Calculated properties

| Formula | Case | Method | Remark | Result |
|---|---|---|---|---|
| first transition state in the aqueous cleavage of the Ge-Ge bond of GeH2(OH)-GeH3 (a cluster model of germanium) by OH⁻ with N(CH3)4⁺ | 3 further explicit waters, etchant at 1 mol/L, its parts already together, associative path; at this point: Ge-O forms and H transfer | ωB97M-V/SMD//B3LYP-D4 | - | Ge-Ge Wiberg bond order (bond to the leaving group) 0.97; intrinsic atomic orbital (IAO) charge on the Ge center 0.69 e; IAO partial charge of the leaving germanium atom 0.24 e; Wiberg bond index of the forming Ge–O bond 0.14 |
| transition state in the aqueous cleavage of the Ge-Ge bond of GeH2(OH)-GeH3 (a cluster model of germanium) by acid hydrolysis with H3O⁺ | 3 further explicit waters, etchant at 1 mol/L, direct path with no adduct; at this point: Ge-O forms, Ge-Ge breaks and H transfer | ωB97M-V/SMD//B3LYP-D4 | - | Ge-Ge Wiberg bond order (bond to the leaving group) 0.12; intrinsic atomic orbital (IAO) charge on the Ge center 1.17 e; IAO partial charge of the leaving germanium atom -0.33 e; Wiberg bond index of the forming Ge–O bond 0.62 |
| second transition state in the aqueous cleavage of the Ge-Ge bond of Ge(OH)2-Ge on an edge of a ten-atom cage cut from germanium and capped with H, as on a (100) face (a cluster model of germanium) by F⁻ | 3 further explicit waters, etchant at 1 mol/L, associative path; at this point: Ge-Ge breaks | ωB97M-V/SMD//B3LYP-D4 | - | Ge-Ge Wiberg bond order (bond to the leaving group) 0.08; intrinsic atomic orbital (IAO) charge on the Ge center 1.36 e; IAO partial charge of the leaving germanium atom -0.39 e |
| first intermediate in the aqueous cleavage of the Ge-Ge bond of Ge(OH)2F-GeH3 (a cluster model of germanium) by HF | 3 further explicit waters, etchant at 1 mol/L, associative path; at this point: adduct | ωB97M-V/SMD//B3LYP-D4 | - | Ge-Ge Wiberg bond order (bond to the leaving group) 0.91; intrinsic atomic orbital (IAO) charge on the Ge center 1.42 e; IAO partial charge of the leaving germanium atom 0.29 e |
| the second transition state in the aqueous oxidation of the Ge-Ge bond of Ge(OGeH3)2(GeH3)-GeH3 (a cluster model of germanium under its native oxide) by peracetic acid | 3 further explicit waters, etchant at 1 mol/L, multistep oxidation; at this point: 2 Ge-O bonds form, Ge-Ge breaks and O-O breaks | ωB97M-V/SMD//B3LYP-D4 | probably too high, as this functional overestimates saddles with a long O-O bond | Ge-Ge Wiberg bond order (bond to the leaving group) 0.65; intrinsic atomic orbital (IAO) charge on the Ge center 1.00 e; IAO partial charge of the leaving germanium atom 0.31 e; Wiberg bond index of the forming Ge–O bond 0.06 |
| the second intermediate in the aqueous cleavage of the Ge-Ge bond of Ge(OH)-Ge at a corner of a ten-atom cage cut from germanium and capped with H, as on a (111) face (a cluster model of germanium) by HF2⁻ | 3 further explicit waters, etchant at 1 mol/L, associative path; at this point: with the bond broken and a new group on the center | ωB97M-V/SMD//B3LYP-D4 | - | Ge-Ge Wiberg bond order (bond to the leaving group) 0.05; intrinsic atomic orbital (IAO) charge on the Ge center 0.91 e; IAO partial charge of the leaving germanium atom -0.31 e; WBI of the newly formed Ge–F bond 0.54 |
| first transition state in the aqueous oxidation of the Ge-Ge bond of Ge(OGeH3)2(GeH3)-GeH3 (a cluster model of germanium under its native oxide) by H2O2 | 3 further explicit waters, etchant at 1 mol/L, multistep oxidation; at this point: Ge-O forms and 2 H transfers | ωB97M-V/SMD//B3LYP-D4 | - | Ge-Ge Wiberg bond order (bond to the leaving group) 0.91; intrinsic atomic orbital (IAO) charge on the Ge center 0.88 e; IAO partial charge of the leaving germanium atom 0.24 e; Wiberg bond index of the forming Ge–O bond 0.35 |
| first transition state in the aqueous cleavage of the Ge-Ge bond of Ge(GeH3)(OH)2-GeH3 (a cluster model of germanium) by OH⁻ | 1 further explicit water, etchant at 1 mol/L, associative path; at this point: Ge-O forms and H transfer | ωB97M-V/SMD//B3LYP-D4 | - | Ge-Ge Wiberg bond order (bond to the leaving group) 0.92; intrinsic atomic orbital (IAO) charge on the Ge center 0.94 e; IAO partial charge of the leaving germanium atom 0.23 e; Wiberg bond index of the forming Ge–O bond 0.09 |
| second transition state in the aqueous cleavage of the Ge-Ge bond of GeH(OH)2-GeH3 (a cluster model of germanium) by OH⁻ with N(CH3)4⁺ | 3 further explicit waters, etchant at 1 mol/L, its parts already together, associative path; at this point: Ge-Ge breaks | ωB97M-V/SMD//B3LYP-D4 | - | Ge-Ge Wiberg bond order (bond to the leaving group) 0.18; intrinsic atomic orbital (IAO) charge on the Ge center 1.43 e; IAO partial charge of the leaving germanium atom -0.38 e |
| first intermediate in the aqueous oxidation of the Ge-Ge bond of GeH2(OH)-GeH3 (a cluster model of germanium) by H2SO5 | 3 further explicit waters, etchant at 1 mol/L, its parts already together, multistep oxidation; at this point: adduct | ωB97M-V/SMD//B3LYP-D4 | - | Ge-Ge Wiberg bond order (bond to the leaving group) 0.98; intrinsic atomic orbital (IAO) charge on the Ge center 0.65 e; IAO partial charge of the leaving germanium atom 0.30 e |
| first transition state in the aqueous cleavage of the Ge-Ge bond of GeH(GeH3)2-GeH3 (a cluster model of germanium) by HF with H3O⁺ | 3 further explicit waters, etchant at 1 mol/L, its parts already together, dissociative path; at this point: Ge-Ge breaks and 2 H transfers | ωB97M-V/SMD//B3LYP-D4 | - | Ge-Ge Wiberg bond order (bond to the leaving group) 0.49; intrinsic atomic orbital (IAO) charge on the Ge center 0.17 e; IAO partial charge of the leaving germanium atom 0.45 e |